the gas-phase dissociative ionization e⁻ + Te(tBu)F → Te(tBu)⁺ + F + 2 e⁻ was studied in B2GP-PLYP-D3(BJ)//ωB97X-D3(BJ) (remark: not checked against measurements), where its thermochemical threshold energy at 0 K equals 11.46 eV.

RuO₄ on Si(100)-(2×1) with each dimer atom capped by a single Cl (molecular adsorption, coverage 0.85 nm⁻²) was studied in r2SCAN+rVV10 (remark: at best metastable, as a reacted form is lower in r2SCAN+rVV10; a bond of the surface opens), where its vacuum level shift on adsorption equals 0.12 eV.

An O atom (bonded to 3 Ga; 2.93 Å from the defect) at interstitial H (charge +1; as a hydroxyl; nearest metals Ga at 2.3 Å, Ga at 2.6 Å, Ga at 2.7 Å, Ga at 2.8 Å and Ga at 2.9 Å) in a-Ga₂O₃ was studied in r2SCAN (remark: not checked against measurements; a learned potential made the glass; includes a lasting rearrangement of the glass; without the cell's charged background, about 0.2 eV higher per unit of positive charge; with the core hole its sign may differ), where its initial-state O 1s binding-energy shift (relative to its element's mean in the defect-free film) equals 0.08 eV and its initial-state O 1s binding-energy shift (relative to the same atom without the defect) equals 0.44 eV.

Within PBEsol on r2SCAN+rVV10 geometries, a short-circuited SrRuO₃/PbTiO₃/SrRuO₃ (001) capacitor with a tetragonal P4mm film and SrO-terminated electrodes (17 cation planes thick, ending in TiO2, cubic perovskite SrRuO3 strained to fit the film, abrupt single-domain model, with Zr in place of all the outermost cations at its top interface, polarized away from the top interface) (remark: not checked against measurements; sensitive to spin; carriers spilled into the film in r2SCAN+rVV10, so barriers and fields reflect a pinned band edge, not the interface; sensitive to spin in the reference capacitor; carriers spilled into the film in r2SCAN+rVV10, so barriers and fields reflect a pinned band edge, not the interface in the reference capacitor) is found to have a shift of the top interface's electron barrier from the stoichiometric interface's of -0.40 eV.

Within ωB97X-D3(BJ), gaseous NCO⁺ (triplet, cation of: the neutral radical of the isocyanato ligand) is found to have a C-N distance of 1.336 Å, a C-O distance of 1.124 Å and a N-C-O angle of 180 degrees.

aqueous Si–N bond cleavage by HF and H₃O⁺ at a SiF-NH corner site of the Si₄(NH)₆ cage model of silicon nitride (other corners H-terminated) (3 more waters included explicitly, 1 mol dm⁻³ etchant with its components already associated, proceeds associatively) was studied in ωB97M-V/SMD//B3LYP-D4 (remark: this method missed its lab check; the change with temperature is unreliable; ωB97M-V's Si-N barriers are far below those from measured etch rates), where its Gibbs energy barrier at 80 °C (largest rise from the reactants or any minimum reached first) equals 12.6 kJ/mol and its log10 of the Eyring rate per bond in s⁻¹ (80 °C, 1 mol/L of preassociated etchant) equals 11.0.

A Zn atom (neighbours O at 1.91, 1.98, 2.29 and 2.30 Å; H at 1.78 Å; nearest metal Ga at 2.87 Å; 1.78 Å from the defect) at an O vacancy holding one H (charge 0; as H on metal; the missing O was bonded to 1 Ga and 2 Zn; nearest metals Ga at 1.8 Å, Zn at 1.9 Å, Zn at 2.1 Å, Zn at 3.2 Å and Zn at 3.2 Å) in amorphous mixed oxide of indium, gallium and zinc in the atomic proportions 1:1:4 was studied in HSE06 on r2SCAN geometries (remark: a learned potential made the glass; this form is never the stable one in HSE06), where its net s spin on the atom (in its PAW sphere) equals 0.004 electrons, its net p spin on the atom (in its PAW sphere) equals 0.007 electrons and its net d spin on the atom (in its PAW sphere) equals 0.004 electrons.

the Mo(110) surface reaction CpH_ads → Cp_ads + H_ads was studied in RPBE//rev-vdW-DF2, where its activation barrier from the adsorbed reactant equals 0.32 eV and its energy of the transition state relative to the gas-phase reactant equals -0.80 eV.